Calculated properties

* Cd4Al3GaAs4S4 (R3m, #160): GGA-PBEsol theoretical bandgap energy 1.02 eV
* Mg2ScCu (P4mm, #99): EV93 DOS within ~0.4 eV of EF 0.621 states/eV per atom
* ScHfIr2 (Cmmm): r2SCAN meta-GGA DOS within ~0.4 eV of EF 0.480 states/eV per atom
* HfZr2PtTe8 (P3m1, #156), Bi_Te defect (site 3 of 8), 1 in 32: r2SCAN+D3(BJ) (remark: doubtful) DOS within ~0.4 eV of EF 0.244 states/eV per atom
* V3Fe (Pm-3n, #223), Zn_Fe defect, 1 in 8: PET-OMat-S (machine-learned potential) energy of substitution 0.69 eV
* akimotoite (MgSiO3), Ir_Mg defect, 1 in 14: r2SCAN meta-GGA energy of substitution 8.71 eV
* Fe3Pd5 (P4/mmm, #123), (1 1 0) surface plane, 3.8 Å film: EAM (force field) specific surface energy 1.73 J m⁻²
* ZrSnS3Se (Cm, #8): rVV10 bulk modulus 33 GPa
* Ti4CoAg (P4/mmm, #123), neutral Ag_Co defect, 24-atom cell, from the pure elements: MACE-MPA-0 (machine-learned potential) formation enthalpy 1.64 eV
* Ca3PdIn3Ge2 (P31m): r2SCAN-L DOS within ~0.4 eV of EF 0.337 states/eV per atom
* BaMgS2 (Pmmn, #59), (0 1 0) surface plane, 12.5 Å film: WC (remark: doubtful: it includes the strain energy of another functional's geometry) specific surface energy 0.53 J m⁻²
* SrCa3Au4 (P4/mmm, #123), neutral V_Ca defect (site 1 of 3), 32-atom cell, from the pure elements: r2SCAN+SOC (remark: doubtful: it includes the strain energy of another functional's geometry) formation enthalpy 2.19 eV
* fergusonite LaNbO4, P_O defect (site 2 of 2), 1 in 16: GGA-PBEsol total spin magnetic moment of the cell 1 Bohr magnetons, maximum site-projected spin moment 0.365 Bohr magnetons
* Cd3Zn2SeTe4 (Imm2, #44), (0 1 0) surface plane, 8.8 Å film: HSE06 hybrid DFT electron affinity χ 3.66 eV
* Zr5Te6 (P-3m1, #164), P_Te defect (site 3 of 3), 1 in 18: HISS DOS within ~0.4 eV of EF 0.350 states/eV per atom
* HfZrVN3 (Imm2, #44), (0 1 0) surface plane, 6.7 Å film: r2SCAN meta-GGA magnetization M 0.35 μB/atom
* AgBGeO4 (I-4, #82), Be_B defect, 1 in 4: DFT-LDA theoretical largest gap near EF 1.680 eV, theoretical E_gap (HOMO-LUMO) 0.000 eV
* TlGeVCl6 (P312, #149), neutral H_i defect, 27-atom cell, from the pure elements: HSE06 hybrid DFT (remark: doubtful: it includes the strain energy of another functional's geometry) formation enthalpy 0.99 eV
* LaYGe3 (Cmcm, #63): HISS DOS within ~0.2 eV of EF 0.420 states/eV per atom
* AlB2-type YB2, Cr_Y defect, 1 in 8: PBEsol+DMFT max. long-lived d moment (PM state) 1.013 Bohr magnetons, largest instantaneous d-shell magnetic moment 2.303 Bohr magnetons
* Fr4IrO4 (C2/m, #12): GGA-PBEsol (remark: not the ground state) cell length a 10.69 Å, cell length b 6.714 Å, unit-cell parameter c 6.859 Å
* Al2AsSb (R-3m, #166), Te_Sb defect, 1 in 13: HSE06 hybrid DFT DOS within ~0.4 eV of EF 0.284 states/eV per atom
* Sr3GeO5 (I4/mcm, #140), Sn_Ge defect, 1 in 4: SevenNet-0 (machine-learned potential) energy of substitution 1.99 eV
* Rb4ZnP2 (R-3m, #166): rSCAN theoretical bandgap energy 1.11 eV